Calculated properties

We ran PBEsol on Co3GaC (Pm-3m) (remark: without LO-TO splitting) and found that its highest-frequency Γ mode without LO–TO splitting is 654 cm-1. When MnGeSe₄ (P2/m, #10) (collinear AFM, moments changing sign from one (010) plane to the next) is calculated with LDA, the net magnetic moment μ is 0.00 Bohr magnetons per atom. We ran PBE0 on Mg₂FeH₆ (magnesium iron hexahydride) (Fm-3m, #225) and found that its calculated smallest direct gap is 4.658 eV. We ran r2SCAN on In₃AuRh₄ (P4/mmm, #123) and found that its lattice parameter a is 4.514 Å, its unit cell dimension c is 6.401 Å, its density ρ is 12.13 g/cm^3 and its average nearest-neighbor distance is 2.760 Å. Experimentally, GaMnNi2 (L2_1, Fm-3m) at ambient pressure has a density of 8.14 g/cm³ (powder, 295 K, X-ray density from cell with a = 5.825 A, X-ray diffraction). Experimentally, GaMnNi2 (non-modulated tetragonal martensite, I4/mmm) at ambient pressure has a = 3.852, c = 6.58 Å. We ran PBEsol on GaMnNi₂ (I4/mmm, #139) (under 10 GPa) and found that its lattice parameter a is 3.669 Å, its unit cell dimension c is 6.572 Å, its density ρ is 9.088 g/cm^3, its average nearest-neighbor distance is 2.463 Å, its d_min(Mn–first shell) is 2.463 Å and its longest Mn–X distance (X = first-shell neighbor) is 2.594 Å. When CH₃I (P2₁/c, #14) is calculated with PBEsol+D3(BJ), the effective mass of electrons is 1.56 m_e. When InFeIr2 (Fm-3m) (on the lattice of MgFeIr2) is calculated with LDA, the density of states within about 0.2 eV of the Fermi energy is 0.868 states/eV per atom, the average Fermi velocity is 2.269 10⁵ m/s, the spin polarization around the Fermi energy is -74.18 % and the highest spin moment of any atom is 2.903 μ_B. We ran HSE06 on Pt₂MoSe₃Te₃ (Cm, #8) and found that its net magnetic moment μ is 0.26 Bohr magnetons per atom.